Simulation summary

Within the learned potential PET-OMATPES, at its own relaxed structure and not DFT's, CsV2O2F5 [I4_1, No. 80] is found to have a volume in a learned potential, at its own relaxed structure of 18.52 Å³ per atom, a formation energy in a learned potential, at its own relaxed structures of -2.945 eV per atom and an energy above rivals in a learned potential, at its own relaxed structures of 82 meV per atom.

Within the learned potential PET-OMATPES, at its own relaxed structure and not DFT's, Tl3Cr4O12 [R3, No. 146] is found to have a volume in a learned potential, at its own relaxed structure of 16.35 Å³ per atom and an energy above rivals in a learned potential, at its own relaxed structures of 52 meV per atom.

Within the learned potential PET-OMATPES, at its own relaxed structure and not DFT's, HfCoNiH6 [P-6m2, No. 187] is found to have a volume in a learned potential, at its own relaxed structure of 6.53 Å³ per atom, a formation energy in a learned potential, at its own relaxed structures of -0.121 eV per atom and an energy above rivals in a learned potential, at its own relaxed structures of 120 meV per atom.

HfPtCu [Pnma] was studied in the learned potential PET-MAD, at its own relaxed structure and not DFT's, where its volume in a learned potential, at its own relaxed structure equals 16.21 Å³ per atom, its formation energy in a learned potential, at its own relaxed structures equals -0.775 eV per atom and its energy above rivals in a learned potential, at its own relaxed structures equals 47 meV per atom.

Within the learned potential PET-OMATPES, at its own relaxed structure and not DFT's, Mn2AlOsO6 [R3, No. 146] is found to have a volume in a learned potential, at its own relaxed structure of 10.53 Å³ per atom, a formation energy in a learned potential, at its own relaxed structures of -2.010 eV per atom and an energy above rivals in a learned potential, at its own relaxed structures of 97 meV per atom.

Within the learned potential PET-OMATPES, at its own relaxed structure and not DFT's, MnRuRhAs [P4/nmm] is found to have a volume in a learned potential, at its own relaxed structure of 13.85 Å³ per atom, a formation energy in a learned potential, at its own relaxed structures of -0.355 eV per atom and an energy above rivals in a learned potential, at its own relaxed structures of 84 meV per atom.

ScTiRh2Ge2 [Pnma, No. 62] was studied in the learned potential PET-MAD, at its own relaxed structure and not DFT's, where its volume in a learned potential, at its own relaxed structure equals 15.84 Å³ per atom, its formation energy in a learned potential, at its own relaxed structures equals -0.932 eV per atom and its energy above rivals in a learned potential, at its own relaxed structures equals 27 meV per atom.

Cs2MgGeSi3 [R3m, No. 160] was studied in the learned potential PET-MAD, at its own relaxed structure and not DFT's, where its volume in a learned potential, at its own relaxed structure equals 30.93 Å³ per atom, its formation energy in a learned potential, at its own relaxed structures equals -0.156 eV per atom and its energy above rivals in a learned potential, at its own relaxed structures equals 40 meV per atom.

TlSb2O3Br [R3m, No. 160] was studied in the learned potential PET-MAD, at its own relaxed structure and not DFT's, where its volume in a learned potential, at its own relaxed structure equals 24.63 Å³ per atom, its formation energy in a learned potential, at its own relaxed structures equals -1.232 eV per atom and its energy above rivals in a learned potential, at its own relaxed structures equals 40 meV per atom.

Li9Sm2Pb5 [C2] was studied in the learned potential PET-OMat, at its own relaxed structure and not DFT's, where its volume in a learned potential, at its own relaxed structure equals 21.88 Å³ per atom, its formation energy in a learned potential, at its own relaxed structures equals -0.323 eV per atom and its energy above rivals in a learned potential, at its own relaxed structures equals 94 meV per atom.

PbSiS3 [P-1, No. 2] was studied in the learned potential PET-MAD, at its own relaxed structure and not DFT's, where its volume in a learned potential, at its own relaxed structure equals 26.55 Å³ per atom, its formation energy in a learned potential, at its own relaxed structures equals -0.729 eV per atom and its energy above rivals in a learned potential, at its own relaxed structures equals 28 meV per atom.

Within the learned potential PET-OMATPES, at its own relaxed structure and not DFT's, LuU4N5 [I4/mmm, No. 139] is found to have a volume in a learned potential, at its own relaxed structure of 14.29 Å³ per atom, a formation energy in a learned potential, at its own relaxed structures of -1.649 eV per atom and an energy above rivals in a learned potential, at its own relaxed structures of 20 meV per atom.

LaNi2SbO6 [C2/m] was studied in the learned potential PET-OMATPES, at its own relaxed structure and not DFT's, where its volume in a learned potential, at its own relaxed structure equals 13.39 Å³ per atom, its formation energy in a learned potential, at its own relaxed structures equals -1.971 eV per atom and its energy above rivals in a learned potential, at its own relaxed structures equals 24 meV per atom.

Within the learned potential PET-OMat, at its own relaxed structure and not DFT's, Ho2ScInO6 [C2/m, No. 12] is found to have a volume in a learned potential, at its own relaxed structure of 12.37 Å³ per atom, a formation energy in a learned potential, at its own relaxed structures of -3.010 eV per atom and an energy above rivals in a learned potential, at its own relaxed structures of 85 meV per atom.

BaNi6N2 [Fd-3m] was studied in the learned potential PET-OMATPES, at its own relaxed structure and not DFT's, where its volume in a learned potential, at its own relaxed structure equals 13.65 Å³ per atom, its formation energy in a learned potential, at its own relaxed structures equals -0.105 eV per atom and its energy above rivals in a learned potential, at its own relaxed structures equals 124 meV per atom.

Within the learned potential PET-OMATPES, at its own relaxed structure and not DFT's, LaCrSe3 [Pnma, No. 62] is found to have a volume in a learned potential, at its own relaxed structure of 23.65 Å³ per atom, a formation energy in a learned potential, at its own relaxed structures of -1.618 eV per atom and an energy above rivals in a learned potential, at its own relaxed structures of 42 meV per atom.